LDA gives Pb on the Al site (Pb_Al) (site 1 of 2) in Al₂InP₃ in R3 (1 in 16) (remark: doubtful) a M_tot per cell of 0.247 μ_B and a largest local magnetic moment (spin contribution) of 0.064 μ_B.
r²SCAN predicts that a neutral Ga-site vacancy (V_Ga) (next to 4 N) in Al₃GaN₃P in Cm (32-atom cell) (remark: doubtful: the moment doesn't fit the electron count, so bands are partly filled on this k-mesh) has a M_tot per cell of 2 μ_B and a largest local magnetic moment (spin contribution) of 0.511 μ_B.
GAM gives a neutral Cl-site vacancy (V_Cl) in MnCl₂Br₂ in P1̄ (30-atom cell) a M_tot per cell of 19 μ_B and a largest local magnetic moment (spin contribution) of 3.908 μ_B.
r²SCAN predicts that Te on the I site (Te_I) (site 1 of 3) in Be₂CsI₅ in C2 (1 in 20) has a M_tot per cell of 1 μ_B and a largest local magnetic moment (spin contribution) of 0.360 μ_B.
MS0 predicts that P on the S site (P_S) (next to 1 Ag, 1 Ge and 2 Rh) in RhAgGeS₄ in Imma (1 in 16) (remark: doubtful: the moment doesn't fit the electron count, so bands are partly filled on this k-mesh) has a M_tot per cell of 0.564 μ_B and a largest local magnetic moment (spin contribution) of 0.085 μ_B.
PBEsol gives a neutral Cu-site vacancy (V_Cu) (site 2 of 2) in In₃Cu₄ScO₈ in P2/m (32-atom cell) a M_tot per cell of 1 μ_B and a largest local magnetic moment (spin contribution) of 0.125 μ_B.
PBEsol predicts that a neutral P-site vacancy (V_P) (site 5 of 7) in Al₂Ga₆P₇Sb in P1 (32-atom cell) (remark: doubtful) has a M_tot per cell of 0.176 μ_B and a largest local magnetic moment (spin contribution) of 0.027 μ_B.
r²SCAN gives Zr on the Ba site (Zr_Ba) in NaCl-type BaO (1 in 16) (remark: doubtful) a M_tot per cell of 0.419 μ_B and a largest local magnetic moment (spin contribution) of 0.008 μ_B.
PBEsol gives Mn on the Sc site (Mn_Sc) (site 1 of 3) in Zn₄IrSc₅ in P4/mmm (1 in 20) (remark: doubtful) a M_tot per cell of 3.243 μ_B.
HSE12 predicts that Hf on the U site (Hf_U) in WUB₄ in Cmmm (1 in 4) (remark: doubtful) has a M_tot per cell of 5.381 μ_B.
PBEsol gives Bi on the Se site (Bi_Se) (site 2 of 2) in ZnCdSeTe in I2₁2₁2₁ (1 in 8) (remark: doubtful) a M_tot per cell of 0.190 μ_B and a largest local magnetic moment (spin contribution) of 0.040 μ_B.
r²SCAN gives Br on the O site (Br_O) (site 4 of 5) in LiHFeAsO₅ in P1̄ (1 in 20) (remark: not the ground state) a M_tot per cell of 19 μ_B and a largest local magnetic moment (spin contribution) of 4.063 μ_B.
PBEsol predicts that Zr on the Ti site (Zr_Ti) in TiFe₂O₅ in C2/c (1 in 4) has a M_tot per cell of 0.000 μ_B and a largest local magnetic moment (spin contribution) of 3.413 μ_B.
vdW-DF2 predicts that neutral Mn on the Ti site (Mn_Ti) in MnTi₂Ba₃O₉ in P3̄m1 (45-atom cell) has a M_tot per cell of 12 μ_B and a largest local magnetic moment (spin contribution) of 2.518 μ_B.
r2SCAN+D3(BJ)-ATM gives a neutral As-site vacancy (V_As) in Au₂Ba₄AsP in P2/m (32-atom cell) (remark: doubtful) a M_tot per cell of 0.328 μ_B and a largest local magnetic moment (spin contribution) of 0.027 μ_B.
PBEsol gives Ru on the Bi site (Ru_Bi) in Bi₂SrO₆ in P3̄1m (1 in 6) a M_tot per cell of 3 μ_B and a largest local magnetic moment (spin contribution) of 1.411 μ_B.